First-principles data

orthorhombic SnSiO$_4$ in #65, +3% equibiaxial strain in (001), other strain components zero / HSE06@PBE / calculated band-gap energy 3.32 eV
Na4TiP2O9 in Cmme / r²SCAN / calculated band-gap energy 3.23 eV